## Ba2PI [R-3m, No. 166]
r²SCAN with spin–orbit coupling results
VB spin splitting: 0.00 meV
spin-splitting coefficient αVB: 0.00 eV Å
spin splitting ΔCB: 0.00 meV
k-linear conduction-band spin-splitting coefficient: 0.00 eV Å

## BaNiRuP2 [I-4m2]
DFT-r2SCAN results
ε″ (interband, 3 eV): 8.9
ε″ (interband, 5 eV): 7.1

## TaFeIrZn [F-43m]
DFT-r2SCAN results
mean Ta Bader volume: 13.1 Å³
mean Fe Bader volume: 12.2 Å³
mean Ir Bader volume: 20.4 Å³
mean Zn Bader volume: 11.2 Å³

## V2NbCsO8 [P2_1/m, No. 11]
DFT-r2SCAN results
energy spacing of the two uppermost valence bands: 0.00 eV